Calculated properties

| compound | symmetry | system | functional | remark | result | expt. |
|---|---|---|---|---|---|---|
| Sr3In2O6 (strontium indium oxide) | I4/mmm | +1.5% biaxial strain parallel to (001), zero out-of-plane strain | HSE | - | calculated minimum direct band gap 2.855 eV | - |
| C10H10Br2N2 | P-1 | pressure: 1 GPa | DFT-LDA | - | calculated minimum direct band gap 0.962 eV | - |
| KLuO2 (potassium lutetium oxide) | P63/mmc | - | PBEsol0 | - | calculated minimum direct band gap 5.919 eV | - |
| AsTe2 | C2/m | - | vdW-DF | - | calculated minimum direct band gap 0.405 eV | - |
| monoclinic tungsten trioxide | P21/c | - | rev-vdW-DF2 | - | calculated minimum direct band gap 1.434 eV | smallest direct gap 3.5 eV (direct optical gap, photoelectrochemical) |
| C4H9NO4Se | Pc | pressure: 4 GPa | EV93 | - | calculated minimum direct band gap 3.844 eV | - |
| AgGaP2SeS5 | P1 | - | r2SCAN+D3(BJ) | - | calculated minimum direct band gap 1.615 eV | - |
| Cl (chlorine) | Cmce | - | QSGW | - | calculated minimum direct band gap 7.559 eV | - |
| In2Si2O7 | C2/m | - | HSE | - | calculated minimum direct band gap 4.739 eV | - |
| Na2Li2CaBi2 intermetallic | R-3m | - | r²SCAN | - | calculated minimum direct band gap 0.955 eV | - |
| rhombohedral lanthanum gallate | - | - | HSE | - | calculated minimum direct band gap 5.613 eV | LaGaO3 (orthorhombic perovskite, Pnma): band gap 4.4 eV |
| KIrTe2 (potassium iridium telluride) | P-3m1 | - | HSE | - | calculated minimum direct band gap 1.855 eV; shear modulus (VRH average) 30.24 GPa; Hill-averaged Young's modulus 75.75 GPa; C11 121.1 GPa; C12 37.90 GPa; C13 26.33 GPa | - |
| YIn3AlN5 | Imm2 | on the lattice of ScIn3AlN5 | mBJ | - | calculated minimum direct band gap 1.619 eV | - |
| ordered Hf0.8Zr0.2S2 | C2/m | under +1.5% shear between [010] and [001] | evGW0@r2SCAN | - | calculated minimum direct band gap 2.065 eV | - |
| RbYbS2 (rubidium ytterbium sulfide) | P63/mmc | - | r2SCANh | 4f levels left out | calculated minimum direct band gap 4.138 eV | - |
| ScIn2Al2As5 (scandium indium aluminum arsenide) | R3m | - | HSE | - | calculated minimum direct band gap 1.242 eV | - |
| Ge2N2O | Cmc21 | [100] axis strained uniaxially by +0.75% | r²SCAN | - | calculated minimum direct band gap 3.398 eV | - |
| C30H18 | C2/c | - | DFT-LDA | - | calculated minimum direct band gap 1.258 eV | - |
| LiCd2GaS4 (lithium cadmium gallium sulfide) | I-4 | (001)-plane biaxial strain: +4.5% | HSE | - | calculated minimum direct band gap 2.655 eV; directionally averaged hole effective mass (harmonic mean) 0.546 m_e; strain energy per atom 16.29 meV/atom; average in-plane stress (tensile positive) 2.487 GPa | - |
| Ge2HgS2Te | P-3m1 | pressure: 4.5 GPa | HSE | doubtful | calculated minimum direct band gap 1.124 eV | - |
| HfGeO4 (hafnium germanate) | Cmmm | - | HSE06@PBE | - | calculated minimum direct band gap 3.440 eV | - |
| ordered CdSe0.125Te0.875 | Pmm2 | - | LAK | - | calculated minimum direct band gap 1.216 eV | - |
| Cs6OSe2 | P-3m1 | - | MVS | - | calculated minimum direct band gap 2.704 eV | - |
| BaGe4O9 (barium tetragermanate) | P321 | (11-20)-plane biaxial strain: -0.8% | HSE03 | - | calculated minimum direct band gap 4.975 eV | - |